Computed values

LaZn₂Al₂ (I4/mmm), neutral Zn_La, 25-atom cell, from the pure elements | DFT-r2SCAN (remark: doubtful: it includes the strain energy of another functional's geometry) | defect formation enthalpy ΔHf: 3.99 eV